DFT results

According to rev-vdW-DF2, an ordered monolayer of the thiol C11H24S (R-SH → RS* + H*, R = undecyl, H* on a surface anion) on clean rutile SnO$_2$(110) slab (Γ = 2.33 molecules nm⁻², 1/cell) (remark: sensitive to the slab's thickness) has a gauche defect count of the molecular tails of 0 per cell, an avg. no. of bonds to substrate of 1 per molecule and an adsorbate–surface S–Sn bond length of 2.51 Å.
At the rev-vdW-DF2 level, an ordered monolayer of the carboxylic acid C5H10O2 (R-COOH → RCOO* + ½ H2, R = butyl) on adsorbate-free θ-phase TaN(0001) with Ta as the top layer (Γ = 5.38 molecules nm⁻², 2/cell) (remark: a carboxylate has bent over, and binds through its carbon too) shows a gauche defect count of the molecular tails of 0 per cell, an avg. no. of bonds to substrate of 3.5 per molecule, an average adsorbate–substrate bond length d(O–Ta) of 2.03 Å and an average adsorbate–substrate bond length d(C–Ta) of 2.45 Å.
According to rev-vdW-DF2, an ordered monolayer of the silanetriol C6H7F9O3Si (O-H* + R-Si(OH)3 → O-Si(OH)2R* + H2O, R = 1H,1H,2H,2H-perfluorohexyl) on 4H-SiC(0001) with one OH on every top-layer Si atom (Γ = 3.49 molecules nm⁻², 2/cell) (remark: on the hexagonally stacked one of this polytype's two terraces; the silanes aren't cross-linked) has a gauche defect count of the molecular tails of 0 per cell, an avg. no. of bonds to substrate of 1 per molecule and an average adsorbate–substrate bond length d(Si–O) of 1.64 Å.
At the rev-vdW-DF2 level, an ordered monolayer of the phosphonic acid C6H6F9O3P (R-PO(OH)2 → RPO3H* + ½ H2, R = 1H,1H,2H,2H-perfluorohexyl) on pristine (111) facet of Rh (Γ = 2.3 molecules nm⁻², 1/cell) shows a gauche defect count of the molecular tails of 0 per cell, an avg. no. of bonds to substrate of 2 per molecule and an average adsorbate–substrate bond length d(O–Rh) of 2.10 Å.
According to rev-vdW-DF2, an ordered monolayer of the carboxylic acid C12H24O3 (R-COOH → RCOO* + ½ H2, R = 11-hydroxyundecyl) on bare Co(0001) (3.81 molecules per nm², 1 per cell) has a gauche defect count of the molecular tails of 0 per cell, an avg. no. of bonds to substrate of 2 per molecule and an average adsorbate–substrate bond length d(O–Co) of 1.97 Å.
According to rev-vdW-DF2, an ordered monolayer of the amine C18H39N (R-NH2 → RNH2*, R = octadecyl) on bare (010) facet of the β polymorph of Ga$_2$O$_3$ (Γ = 4.37 molecules nm⁻², 3/cell) (remark: includes a rearrangement of the surface) has a gauche defect count of the molecular tails of 0 per cell, an avg. no. of bonds to substrate of 1 per molecule and an average adsorbate–substrate bond length d(N–Ga) of 2.03 Å.
According to rev-vdW-DF2, an ordered monolayer of the alkene C13H24 (Si-H* + R-CH=CH2 → Si-CH2CH2R*, R = undec-10-enyl) on Si(111):H (1 H per topmost Si) (Γ = 3.13 molecules nm⁻², 2/cell) has a gauche defect count of the molecular tails of 0 per cell, an avg. no. of bonds to substrate of 1 per molecule and an average adsorbate–substrate bond length d(C–Si) of 1.92 Å.
According to rev-vdW-DF2, an ordered monolayer of the alcohol C4H10O (R-OH → RO* + H*, R = butyl, H* on a surface anion) on clean wurtzite ZnO(10-10) slab (Γ = 4.47 molecules nm⁻², 3/cell) (remark: protons moved, so the layer isn't quite the equation's product) has a gauche defect count of the molecular tails of 0 per cell, an avg. no. of bonds to substrate of 1 per molecule and an average adsorbate–substrate bond length d(O–Zn) of 2.00 Å.